Calculated properties

HSE06 on r²SCAN geometries predicts that one excess Sn atom in amorphous Si-rich silicon nitride (SiN) hydrogenated to 13 at.% H (charge 0, mean over cells' lowest sites) (remark: not checked against measurements; the glass is a bond-switching model) has a solution energy with a gas-phase Sn atom as reference of -1.32 eV.
r²SCAN on HSE06 geometries gives a Co substitutional on Hf (Co_Hf) in ZrHfO₄ in Pc (polar orthorhombic phase, Hf and Zr in alternate (001) planes, charge -2, spin 3/2, about C1 symmetry, nucleus: Hf with 7 O at 2.04 to 2.30 Å, 3.71 Å from the atom with the most spin) (remark: hardly checked against measurements for such a metal; the isotropic part lacks core polarization) an isotropic hyperfine coupling constant of ¹⁷⁷Hf of 0.91 MHz and a dipolar ¹⁷⁷Hf hyperfine coupling constant T (A∥ = a_iso + 2T) of 0.13 MHz.
rev-vdW-DF2 gives the dissociation of adsorbed HF into adsorbed F and H on Rh(100) (remark: not checked against measurements) a ΔE_rxn (species adsorbed separately) of -0.45 eV.
HSE06 gives O vacancy near the amorphous Y₂O₃/amorphous SiO₂ interface (1.7 Å into the amorphous Y2O3 from interface 1, at a site bonded to 4 Y) (remark: one site in one model; the glass itself may hold the carrier; not converged with the cell's size; a lower structure may be missing; this method missed its lab check; includes rebonding) a 1D configuration coordinate offset ΔQ, charge states +2/0 of 23.3 amu^½ Å.
PBEsol on rescaled r²SCAN geometries gives S trapped at a vacancy of Al in ScAl in Pm-3m (S next to 1 Al and 4 Sc, including the vacancy's formation, S taken from S2 gas, removed Al referred to the pure element) (remark: not checked against measurements) a solution energy without ZPE correction of -1.22 eV and an impurity solution energy after r2SCAN zero-point correction of -1.19 eV.
LAK on r²SCAN geometries gives an O vacancy holding one H (charge 0; as H on metal; the missing O was bonded to 3 In and 1 Zn; nearest metals Zn at 1.9 Å, In at 2.0 Å, In at 2.3 Å, In at 2.6 Å and Zn at 3.7 Å) in amorphous In-Ga-Zn oxide (In:Ga:Zn = 1:1:2) (remark: not checked against measurements; a learned potential made the glass; it may ionize in a larger cell; this form is never the stable one in HSE06) a second-moment width √M2 of the full In, Ga and H ESR hyperfine envelope of 543.2 mT, a second-moment width √M2 of the full In, Ga and H ESR hyperfine envelope omitting the nucleus with the largest share of M2 of 115.1 mT and a spin participation ratio (as a fraction of a cell of about 160 atoms) of 0.048.
G0W0@ωB97X-D3(BJ)//ωB97X-D3(BJ) predicts that gaseous In(iPr)2 (name: diisopropylindium) (remark: not checked against measurements) has a binding energy of the occupied level numbered 7 from the HOMO, degenerate sets counted once of 12.1 eV, a binding energy of the occupied level numbered 8 from the HOMO, degenerate sets counted once of 13.5 eV, a binding energy of the occupied level numbered 9 from the HOMO, degenerate sets counted once of 13.9 eV, a binding energy of the occupied level numbered 10 from the HOMO, degenerate sets counted once of 14.6 eV, a binding energy of the occupied level numbered 11 from the HOMO, degenerate sets counted once of 15.0 eV and a binding energy of the occupied level numbered 12 from the HOMO, degenerate sets counted once of 15.5 eV.
r²SCAN+rVV10 gives magnesium and tungsten co-doped tetragonal-phase Hf₀.₅Zr₀.₅O₂ (P42/nmc), at 6.25% and 6.25% of cation sites, respectively (stress-free, one quasi-random Hf14Zr14Mg2W2O64 cell) (remark: the tetragonal cell is distorted, and is tetragonal only on average) a mean Bader charge on Mg atoms of 1.77 e, a mean Bader charge on Hf atoms of 2.73 e, a mean Bader charge on Zr atoms of 2.69 e, a mean Bader charge on W atoms of 3.14 e and a mean Bader charge on O atoms of -1.34 e.
r²SCAN+rVV10 predicts that the reaction NH2(g) + H* → NH3(g) (abstraction by a radical) at a surface N atom on H-covered AlN(0001̄) surface (H on three top atoms in four, 1.00 nm² cell) (remark: charges from the smooth valence density) has an atoms-in-molecules (Bader) charge on the reacting hydrogen in the activated complex of 0.42 e.
r²SCAN+rVV10 gives the reaction O-H* + SiCl4 → O-SiCl3* + HCl (first ligand exchange) on hydroxylated C-type (bixbyite) In₂O₃(111) with 3.4 bridging OH per nm² (1.78 nm² cell) (remark: the saddle covers only a later part of the step) a change in the supercell dipole moment along the outward surface normal from the pre-reaction surface to the TS of -0.51 e Å.
r²SCAN on r²SCAN+rVV10 geometries gives an O atom (in HO2; bonded to O, and to C of the surface) of reacted O2 (turned into HO2 (with H from the slab, on C)) on 4H-SiC(000-1), with one H on each top C atom (coverage 1.02 per nm²) (remark: other products may be lower) a Bader charge on O in the ground state of -0.60 e.
HISS predicts that interstitial Si near the interface of Si4O5N2 on Si(001) (1.6 Å into the Si from interface 1, bonded to 5 Si at charge +2, bonded to 4 Si at charge -1) (remark: one site in one model; one charge is only metastable; the defect moves or rebonds away from this site; the same calculation in HSE06 missed its lab check) has a defect level (0/-1) above EV of silicon of 1.63 eV.
rev-vdW-DF2//r²SCAN+rVV10 predicts that the etch step (*Si)2(*SiCl)SiCl + Cl(g) → (*Si)(*SiCl)SiCl2 + *Si• (Cl• breaking the Si-Si back bond; biaxially strained by -2%) on Si(100)(2×1)-Cl, one Cl atop each dimer atom (1.14 nm² cell) (remark: not checked against measurements; its electronic state is in doubt; without the halogen atom's spin-orbit coupling) has an energy of reaction, separated reactants to product of -1.41 eV.
HSE06 on r²SCAN geometries predicts that an O atom (bonded to 2 In, 1 Ga and 1 Zn; to 1 In, 1 Ga and 1 Zn without the defect; 3.01 Å from the defect) at an O vacancy holding one H (charge -1; as H on metal; the missing O was bonded to 1 In, 1 Ga and 2 Zn; nearest metals Zn at 1.8 Å, Zn at 1.9 Å, Ga at 2.1 Å, In at 2.4 Å and In at 3.4 Å) in amorphous phase of In-Ga-Zn-O with 2:3:1 cation stoichiometry (remark: such values missed their lab check; a learned potential made the glass; metals trap two of the electrons, and in HSE06 such forms are almost never as stable as charge +1; the sign means little, as η is near 1) has a C_Q (e²qQ/h) of ¹⁷O of 3.75 MHz.
r2SCAN gives a Zn atom (bonded to 5 O; 2.69 Å from the defect) at interstitial H (charge -1; as H on metal; nearest metals Zn at 1.6 Å, In at 1.9 Å, Zn at 2.7 Å, Zn at 3.0 Å and Zn at 3.1 Å) in amorphous In-Zn oxide (In:Zn = 1:3) (remark: not checked against measurements; a learned potential made the glass; usually not the lowest form at this charge; without the cell's charged background, about 0.2 eV higher per unit of positive charge; with the core hole its sign may differ) a Zn 1s XPS binding energy shift (initial-state approximation) referenced to the mean of all Zn sites in the defect-free film of -0.23 eV and a defect-induced initial-state shift in the Zn 1s binding energy of the same atom of -0.27 eV.
HISS predicts that interstitial N (Nᵢ) in m-ZrO₂ (net spin 1 μB at charge +2 and 0 μB at charge +1) (remark: the host also self-traps holes; such values missed their lab check) has a vertical emission energy for recombination of a valence band hole with the defect in charge state +1 of 0.79 eV and a vertical photoionization energy for hole emission from charge state +2 of 4.88 eV.